{"compound": "monoclinic HfO2", "space_group": "P2_1/c", "system": "W_{Hf} center, charge 0, spin 1, about C1 symmetry, nucleus: Hf with 7 O at 2.04 to 2.25 Å, 3.4 Å from the atom with the most spin", "method": "DD-PBE0 on HSE06 geometries", "remark": "hardly checked against measurements for such a metal; the isotropic part lacks core polarization", "A_iso(¹⁷⁷Hf) [MHz]": 6.17, "¹⁷⁷Hf anisotropic hyperfine parameter b (A∥ = a + 2b) [MHz]": 0.23}